Calculated properties

| Compound | Space group | Case | Theory | Result |
|---|---|---|---|---|
| CdHgCl2Br2 | No. 11 | -0.8% uniaxial strain along [010] | PBE+D3(BJ) | calculated band gap 2.1 eV |
| Ge2CO2 | - | sheet, +3% biaxial strain in its plane | PBE+D3(BJ) | calculated band gap 1.6 eV |
| TaVNb2O10 | No. 8 | - | PBE0 | calculated smallest direct gap 3.079 eV |
| InCl2 | No. 52 | - | PET-OMat-S (machine-learned potential) | volume 34 Å³/atom |